Calculated properties

When Mo substituting for Ni at the Σ3 (111)[1-10] symmetric tilt grain boundary in CsCl-type NiAl (one solute atom per 0.57 nm²) is calculated with DFT-PBEsol (remark: not checked against measurements), the E_seg,min (from a substitutional site in bulk NiAl, negative if bound) is -0.40 eV.